Q: What does LAK give for Sn2MoSiO6 (R3) (remark: doubtful: it includes the strain energy of another functional's geometry)?
A: The formation energy is -2.01 eV per atom.

Q: What does HSEsol give for SnZnRhRu (F-43m, cubic)?
A: The density of states within about 0.2 eV of the Fermi level is 0.221 states/eV per atom and the mean Fermi velocity is 10.07 10⁵ m/s.

Task: estimate the PBEsol+DMFT result for Fe3Sn2Pb (Amm2).
Answer: calculated band gap 0.00 eV

Q: What does sX-LDA give for AlGaN₂ (P4/nmm, tetragonal)?
A: The calculated smallest direct gap is 3.274 eV.